First-principles data

When cleavage through a sheet of Ti on Mo sites in the (100) plane of Mo in Im-3m (2.52 Ti per nm² or 1 per 4 primitive cells of the plane, neutral cell, cut between atomic planes 1.58 Å apart) is calculated with PBEsol on rescaled r2SCAN geometries (remark: the same calculation in r2SCAN missed its lab check; may be of another magnetic state), the change in relaxed work of separation per Ti atom (bulk-to-surface segregation energy, negative if embrittling) is -0.13 eV and the relaxed (W_sep − W_sep,pure)/W_sep,pure is -0.7 %.
When (100) cleavage through a layer of substitutional Ti on Cu sites in Cu in Fm-3m (Ti areal density 3.92 nm⁻², i.e. 1 per 4 in-plane primitive cells, uncharged cell, interlayer spacing 1.79 Å at the cut) is calculated with r2SCAN+rVV10 on r2SCAN geometries (remark: the same calculation in r2SCAN missed its lab check), the change in relaxed work of separation per Ti atom (bulk-to-surface segregation energy, negative if embrittling) is 0.02 eV and the relaxed (W_sep − W_sep,pure)/W_sep,pure is 0.3 %.